r2SCAN-D4//ωB97X-D3(BJ) predicts that the gas-phase DEA channel LaCl3(thf) + e⁻ → LaCl2(thf)⁻ (weakly bound fragment complex) + Cl (thf: tetrahydrofuran) (remark: not checked against measurements) has a thermochemical threshold energy at 0 K of 5.14 eV.
r2SCAN+rVV10 predicts that the band of the symmetric Zn-O stretch of O bonded to Al and two Zn (mixed with the Zn-O stretch of OH bonded to two Zn; In-O stretch of OH bonded to Al and In; one mode per cell) at the reacting site after the step O-AlCl2* + H2O → O-AlCl(OH)* + HCl (earlier: AlCl3 monomer binds at O-H and loses Cl as HCl) on a-InGaZnO4 surface at a coverage of 6.9 OH/nm² (in-plane cell area of 1.2 nm²) (remark: such values missed their lab check in r2SCAN+rVV10; one small patch, and a learned potential made the glass; noisy force constants; the product may have lower forms; less sure, as it couples to atoms that were held) has a harmonic wavenumber of 444 cm-1 and a harmonic wavenumber with D in place of H of 440 cm-1.